Simulation summary

Fe3Cu in Cmcm by EAM (force field) → bulk modulus B0 154 GPa
Rb2FeSe2O6 in R-3m, #166 by PBEsol → bulk modulus B0 56 GPa
Ta2Co2GeSi in Pmc21, #26 by MACE-MPA-0 (machine-learned potential) → bulk modulus B0 256 GPa
Zn5In2Se8 in I-4m2, #119 by SevenNet-0 (machine-learned potential) → bulk modulus B0 40 GPa
SrZn2O3 in Immm by HSEsol → bulk modulus B0 142 GPa
Y3PdZn2 in P4/mmm, #123 by PET-OMat-S (machine-learned potential) → bulk modulus B0 67 GPa
FePd5 in R32 by PET-OMat-S (machine-learned potential) → bulk modulus B0 127 GPa
Co4NiCu in P3m1, #156 by PET-OMat-S (machine-learned potential) → bulk modulus B0 174 GPa